Calculations on Ca2Mn2Ni15 (R-3m) with r2SCAN yield an atomic volume of 12.7 Å³/atom.
Calculations on a (101)-oriented scheelite-type sodium pertechnetate surface (I4₁/a) (atoms: as cut, against: water) with band alignment in G0W0 (on r²SCAN's bands) yield a quasiparticle ionisation energy (IE) from G_0W_0 of 7.28 eV, a depth of the G0W0 quasiparticle conduction band edge below the vacuum level of 1.97 eV, a G0W0 driving force for photocatalytic hydrogen evolution at pH 7 of 2.06 eV, a hole driving force for water oxidation (G0W0, pH 7) of 2.02 eV and a minimum band-edge margin for straddling the water redox potentials at neutral pH at the G₀W₀ level of 2.02 eV.
With PBEsol, we obtain for TaW₂B₄ (Immm) an atomic volume of 9.7 Å³/atom.
With r²SCAN+rVV10, we obtain for Ca₂Au₂Hg (P4/mbm) a bulk elastic modulus of 57 GPa.
With r²SCAN+rVV10, we obtain for Hg₇Tl₂ (P3̄1m) an elongation of the equilibrium crystal shape of 1.11, a flatness of the equilibrium crystal habit of 1, a relative area of the most exposed facet family in the Wulff construction of 34 %, a weighted surface energy of the Wulff shape of 0.443 J/m^2, a formation energy of a 5 nm nanoparticle of 0.063 eV atom⁻¹ and a particle sphericity from the Wulff construction of 0.96.
With r2SCAN, we obtain for Ni₃Ir (I4/mmm) an atomic volume of 11.6 Å³/atom.
Calculations on Ti₈V₁₅O₅₂(PO₄) (R3) with HSE06 yield a calculated smallest direct gap of 3.46 eV.
Calculations on α-copper niobate with HSE06 (on a learned potential's structures, which DFT didn't relax again where its forces were small, with any size correction from that potential's own relaxations, and in HSE06's lattice) (remark: here with no correction for the supercell's size) yield an activation energy for oxygen migration by the vacancy mechanism along the most favourable path, calculated with HSE06 of 0.98 eV.
With r2SCAN, we obtain for Cu₃Mo₂O₁₀ (P2₁/c) an elongation of the equilibrium crystal shape of 1.46, a flatness of the equilibrium crystal habit of 2.45, a relative area of the most exposed facet family in the Wulff construction of 51 %, a weighted surface energy of the Wulff shape of 0.30 J/m^2, a formation energy of a 5 nm nanoparticle of -1.317 eV atom⁻¹ and a particle sphericity from the Wulff construction of 0.72.
With r²SCAN+rVV10, we obtain for BiAuO₃ (Pnma) a ρ of 10.43 g cm⁻³, a formation energy with respect to competing phases of 40 meV/atom and a cohesive energy E_c of 3.75 eV atom⁻¹.
With r2SCAN, we obtain for AsSe₂ (C2) an ε_elec from r2SCAN of 10.05.
Calculations on NaMg30AlO32 (P4/mmm) with r2SCAN yield a magnetic moment of 0.00 μB per atom.
With r2SCAN, we obtain for Na₂W₃O₉ (P3̄m1) a ρ of 7.21 g cm⁻³, a formation energy with respect to competing phases of -1 meV/atom, a cohesive energy E_c of 6.02 eV atom⁻¹ and an electronic DOS g(E_F) of 0.16 per eV per atom.
With HSE06, we obtain for Lu₇Y₈ScO₁₆(O₂)₈ (Cm) a calculated band gap including spin-orbit coupling of 5.75 eV.
Calculations on stannite Cu₂HgSnS₄ with HSE06 yield a magnetic moment of 0.00 μB per atom.
Calculations on TiMnAs (P6̄2m) with r²SCAN+rVV10 yield a G of 84 GPa and a Young's modulus E of 205 GPa.